formula	symmetry	system	method	remark	E_form [eV]
Mg2Cd3Se3Te2	Cm	neutral Te vacancy (next to 1 Cd and 3 Mg), 30-atom cell, from the pure elements	DFT (PBEsol)	-	2.7
tantalum molybdenum sulfide TaMoS4	R3m	neutral V_S defect (site 4 of 4), pure-element reservoirs, 24-atom supercell	MS0	doubtful: it includes the strain energy of another functional's geometry	3.1